compound	symmetry	functional	result
Ca2Ni6SiC	R-3m	r2SCAN	lattice parameter a 5.317 Å; length of lattice vector c 16.72 Å; theoretical density 5.749 g/cm3; avg. NN distance rNN 2.132 Å
Sn5Ge10C	P3m1	r2SCAN	calculated energy gap 0.00 eV